DFT results

We ran r²SCAN+rVV10 on a surface Mo atom (bonded to 10 Mo, and to O of the adsorbate; 0.2 Å above the adsorbate-free surface's top heavy atom) beside intact adsorbed benzaldehyde on clean Mo(110) (coverage 0.89 per nm²) and found that its shortest bond length Mo-Mo is 2.69 Å, its longest bond length Mo-Mo is 3.23 Å and its bond length Mo-O (to the adsorbate) is 1.98 Å.